First-principles data

According to DFT (LDA), Al4Ga3N7 (Cm) has a calculated widest gap in the density of states around EF of 2.986 eV and a calculated HOMO-LUMO gap of 2.986 eV.
At the WC level, the (1 0 0) Ni3BaP2 surface (C2/m) (6.6 Å film) (remark: doubtful: it includes the strain energy of another functional's geometry) shows a surface energy of 1.16 J/m^2.
At the r²SCAN0 level, V_O^{×} (2-fold site) in pyrochlore Hg2Sb2O7 (44-atom cell) shows a calculated widest gap in the density of states around EF of 2.163 eV and a calculated HOMO-LUMO gap of 2.163 eV.
According to DFT-HSE06, the (1 0 0) HgSe surface (Pmmn) (6.5 Å film) has a calculated energy gap of 1.42 eV. As measured, bulk HgSe (F-43m) has a band gap of 0.0 eV (zero-gap material).
At the HSE12+SOC level, the (10-10) MgBa2F6 surface (P-3m1) (5.0 Å film) shows a calculated energy gap of 6.78 eV.
At the HSE12s+SOC level, the (11-20) Al4InN2P3 surface (R3m) (7.3 Å film) shows a valence band maximum below the vacuum level of 5.82 eV.
At the optB88-vdW level, V_Na^{×} (4-fold site) in Na2HOBr (P2_1/m) (30-atom cell, from the pure elements) (remark: doubtful: it includes the strain energy of another functional's geometry) shows a ΔEf of 4.10 eV.
At the DFT-HSE06 level, the (0 0 1) ScSbTe surface (Pnma) (14.5 Å film) shows a valence band maximum below the vacuum level of 4.84 eV.
According to EAM (force field), Ta5Mo4Ni (P4/mmm) has a V/N of 16.3 Å^3/atom.
According to DFT-PBEsol, CoNi2Sn4 (R-3m) has a formation energy from the elements of -0.19 eV atom⁻¹.
At the DFT-HSE06 level, Ir_Rh in Cu4RhTa (F-43m) (1 in 4) (remark: doubtful: it includes the strain energy of another functional's geometry) shows a substitution energy E_sub of -0.07 eV.
According to DFT-r2SCAN, Mg_In^{×} (site 1 of 3) in In5AgMg4 (P4/mmm) (40-atom cell, from the pure elements) has a ΔEf of 0.20 eV.
At the r²SCAN+SOC level, ZrSc2S3 (P6_3/mmc) shows a mean density of states in a window of roughly ±0.4 eV centred on EF of 0.440 states/eV per atom.
According to DFT-HSE06, Ag substituting for Cu in La2CoCuC (P4/mmm) (1 in 6) has a substitution energy E_sub of -0.23 eV.
According to DFT-PBEsol, Ga_Rh in RhCaN (P4_2/mmc) (1 in 8) has a mean density of states in a window of roughly ±0.4 eV centred on EF of 0.441 states/eV per atom.
At the DFT-r2SCAN level, the (11-20) InNb4C2P surface (P-6m2) (4.8 Å film) shows a WF of 3.95 eV.
According to DFT-r2SCAN, the (010) surface of Ti3In2Se6 (C2/m) (16.0 Å film) has a WF of 4.31 eV.
At the DFT-HSE06 level, Se_i^{×} in Ge6SSeTe4 (Pm) (24-atom cell, from the pure elements) (remark: doubtful: it includes the strain energy of another functional's geometry) shows a ΔEf of 1.07 eV.
At the DFT-PBEsol level, F_O in ilmenite TiNiO3 (1 in 24) (remark: not the ground state) shows a total magnetic moment per cell of 15 μ_B and a largest atomic spin magnetic moment of 1.478 μ_B.
At the DFT-PBEsol level, V_Pt^{×} (next to 9 Pt and 3 W) in Pt5W (R32) (24-atom cell) shows a mean density of states in a window of roughly ±0.4 eV centred on EF of 0.843 states/eV per atom.
At the DFT-r2SCAN level, YScC3N6 (Cm) shows a formation energy from the elements of -0.93 eV atom⁻¹.
At the DFT (LDA) level, Ga3ZnCo4 (P4/mmm) shows a mean density of states in a window of roughly ±0.2 eV centred on EF of 0.400 states/eV per atom.
According to DFT-r2SCAN, the (1 1 0) Cu4Au5Ge surface (P4/mmm) (6.6 Å film) has a surface energy of 1.04 J/m^2.
According to DFT-r2SCAN, C_i^{×} in Pt6ScMg8 (R-3) (30-atom cell) has a displacement d_max of the most displaced host atom of 0.306 Å.
According to DFT-PBEsol, the (101) surface of HfVAu4 (P4/mmm) (9.6 Å film) has a surface energy of 1.94 J/m^2.
According to DFT-r2SCAN, Co6Fe3Y2Lu (R-3m) has a total magnetic moment per atom of 1.21 Bohr magnetons per atom.
At the PET-OMat-S (machine-learned potential) level, RhSrGe3 (I4mm) shows a bulk modulus K of 78 GPa.
According to DFT-HSE06, the (10-10) Ga3CoLa3Ge2 surface (P-62m) (12.4 Å film) (remark: doubtful: it includes the strain energy of another functional's geometry) has a surface energy of 0.97 J/m^2.
According to OFR2, Pb_Ge in antiperovskite Ca3GeN (1 in 8) has a mean density of states in a window of roughly ±0.4 eV centred on EF of 0.660 states/eV per atom.
According to DFT-r2SCAN, V_Mo^{×} (site 1 of 3) in CrMo7 (R-3m) (32-atom cell) has a mean density of states in a window of roughly ±0.4 eV centred on EF of 0.644 states/eV per atom.
At the r²SCAN+D3(BJ) level, Li_Zn (site 3 of 3) in ordered Mg0.25Zn0.75S0.75Te0.25 (Pm) (16.7% Li) (remark: doubtful: the k-mesh, or the interpolation on it, may be too coarse) shows a total magnetic moment per cell of 0.500 μ_B and a largest atomic spin magnetic moment of 0.133 μ_B.
According to DFT-HSE06, Cu_Ge (next to 1 Al, 3 Mg and 3 Y) in AlYMgGe2 (P3m1) (1 in 12) has a mean density of states in a window of roughly ±0.4 eV centred on EF of 0.207 states/eV per atom.